formula  case  method  remark  result
an O vacancy with added 2 F near the interface of amorphous Al2O3 on bixbyite In2O3(001)  5.2 Å into the amorphous Al2O3 from interface 1  HISS  one site in one model; not checked against measurements  binding energy (positive if bound) relative to 2 free F atoms (charge 0 before and after) 12.31 eV
oxygen vacancy with 2 incorporated fluorine atoms near the interface of amorphous Al2O3 on amorphous InGaZn4O7  d_int = 0.1 Å (in a-Al2O3, from interface #1)  HSE06  one site in one model; a nearby site is lower; a lower state of another sort isn't counted; a lower structure may be missing; not checked against measurements  binding energy (positive if bound) relative to 2 free F atoms (Fermi level at the VBM of amorphous InGaZn4O7) 5.29 eV; binding energy (positive if bound) relative to 2 free F atoms (Fermi level at mid-gap of amorphous InGaZn4O7) 7.76 eV; binding energy (positive if bound) relative to 2 free F atoms (Fermi level at the CBM of amorphous InGaZn4O7) 10.24 eV
oxygen vacancy with 2 incorporated fluorine atoms near the interface of amorphous SiO2 on amorphous InGaZnO4  d_int = 1.2 Å (in a-InGaZnO4, from interface #2)  HISS  one site in one model; not checked against measurements  binding energy (positive if bound) relative to 2 free F atoms (charge 0 before and after) 9.08 eV; binding energy (positive if bound) relative to 2 free F atoms (Fermi level at the CBM of amorphous InGaZnO4) 9.08 eV
oxygen vacancy with 2 incorporated fluorine atoms near the interface of amorphous HfO2 on amorphous In3GaZn2O8  d_int = 0.0 Å (in a-HfO2, from interface #2)  HISS  one site in one model; not checked against measurements  binding energy (positive if bound) relative to 2 free F atoms (charge 0 before and after) 10.60 eV
oxygen vacancy with 2 incorporated fluorine atoms near the interface of amorphous Al2O3 on amorphous InGaZnO4  d_int = 6.4 Å (in a-InGaZnO4, from interface #1)  HSE06  one site in one model; the defect moves or rebonds away from this site; a lower structure may be missing; not checked against measurements  binding energy (positive if bound) relative to 2 free F atoms (Fermi level at the VBM of amorphous InGaZnO4) 2.66 eV; binding energy (positive if bound) relative to 2 free F atoms (Fermi level at mid-gap of amorphous InGaZnO4) 5.28 eV; binding energy (positive if bound) relative to 2 free F atoms (Fermi level at the CBM of amorphous InGaZnO4) 7.90 eV